First-principles data

AlN, P_Al defect, overall spin moment 0 μB when the defect charge is 0, 1 μB when it is -1 | HISS (remark: one charge is never the lowest (negative U); such values missed their lab check) | reorganization energy in charge state 0, from the optimized geometry of charge state -1 2.22 eV | Huang–Rhys factor for lattice relaxation after the charge-state change -1 → 0, evaluated in charge state 0 32 | effective phonon frequency ħΩ for charge state 0 in the 0/-1 configuration coordinate diagram 66 meV | reorganization energy in charge state -1, from the optimized geometry of charge state 0 1.72 eV | Huang–Rhys factor for lattice relaxation after the charge-state change 0 → -1, evaluated in charge state -1 41 | effective phonon frequency ħΩ for charge state -1 in the 0/-1 configuration coordinate diagram 38 meV
GaP, Rh_Ga defect, overall spin moment 1 μB when the defect charge is +1, 0 μB when it is 0 | HSE06 hybrid DFT (remark: the spin is unsure; a lower electronic state was found; such values missed their lab check) | reorganization energy in charge state +1, from the optimized geometry of charge state 0 0.26 eV | Huang–Rhys factor for lattice relaxation after the charge-state change 0 → +1, evaluated in charge state +1 26 | effective phonon frequency ħΩ for charge state +1 in the +1/0 configuration coordinate diagram 10 meV | reorganization energy in charge state 0, from the optimized geometry of charge state +1 0.28 eV | Huang–Rhys factor for lattice relaxation after the charge-state change +1 → 0, evaluated in charge state 0 18 | effective phonon frequency ħΩ for charge state 0 in the +1/0 configuration coordinate diagram 14 meV